Cd1 O4 Sn1 Zn1 (Pmc21), at 4 GPa | WC | mean atomic volume: 11.5 Å^3/atom
B8N7P (Cm), +1.6% uniaxial strain along [100] | DFT-PBE | calculated direct band gap: 0.647 eV
aluminium nitride (AlN) | DFT-PBE | calculated E_gap: 4.00 eV; vs observed: band gap 6.0 eV (wurtzite, 300 K)
Ag1 Cd1 Hf2 (P4mm), +3% biaxial strain in the (001) plane, other dimensions held | DFT-PBE | density of states within about 0.2 eV of the Fermi energy: 0.339 states/eV per atom | average band velocity magnitude at E_F: 5.184 10⁵ m/s | strain energy E_s: 22.24 meV per atom | half-trace of the in-plane stress tensor (compression negative): 5.386 GPa